Simulation summary

Crystal	Symmetry	Case	Method	Result
Ba2SrCa	F-43m	-	DFT-PBEsol	formation enthalpy 0.02 eV per atom
BC8 Si	-	Ir substitutional, 1 out of 64	PET-OMat-S (machine-learned potential)	ΔE$_{sub}$ -0.24 eV
FeIn$_{2}$Se$_{4}$	I$\bar{4}$, No. 82	Bi dopant on a Fe site, 1 out of 5	AM05	total magnetic moment per cell 15 μ_B; largest atomic spin magnetic moment 3.361 μ_B
Pd$_{2}$Au$_{3}$CuSn$_{6}$	P$\bar{3}$m1, No. 164	(10$\bar{1}$0)-oriented surface, 3.6 Å thin film	DFT-PBEsol	work function Φ 4.44 eV